Simulation summary

Ba2AgZn3Sn4 [P-4m2, #115], neutral Sn-on-Zn antisite defect (Sn(Zn)) (4-fold site), supercell size: 30 atoms, reference: pure elements by SevenNet-0 (machine-learned potential) → formation energy E_f 0.0 eV
LaPt2AlSi [P4/nmm, #129], neutral Al-on-Pt antisite defect (Al(Pt)) (5-fold site), supercell size: 40 atoms, reference: pure elements by GGA-PBEsol → formation energy E_f 1.7 eV
BaPd4BiP2 [P4/mmm, #123], neutral Pd-on-P antisite defect (Pd(P)), supercell size: 32 atoms, reference: pure elements by HSE (remark: doubtful: it includes the strain energy of another functional's geometry) → formation energy E_f 0.6 eV
AuSb [Fm-3m], neutral Sb-on-Au antisite, 32-atom cell, Sb-rich by GGA-PBEsol (remark: doubtful) → formation energy E_f 0.3 eV
ScPbIO6 [P312, #149], neutral F at an interstitial site (F(i)), supercell size: 27 atoms, reference: pure elements by r²SCAN → formation energy E_f -1.1 eV
Sn2Si5C [Pm, #6], neutral vacancy on the C sublattice (V(C)), supercell size: 32 atoms, reference: pure elements by r²SCAN → formation energy E_f -3.9 eV
ZrCuSn [P31m, #157], neutral vacancy on the Sn sublattice (V(Sn)) (6-fold site), supercell size: 27 atoms, reference: pure elements by HSE (remark: doubtful: it includes the strain energy of another functional's geometry) → formation energy E_f 2.8 eV
Nb2Al [I4/mcm, #140], neutral vacancy on the Nb sublattice (V(Nb)), Nb-rich environment, 24 atoms per supercell by PET-OMat-S (machine-learned potential) → formation energy E_f 3.0 eV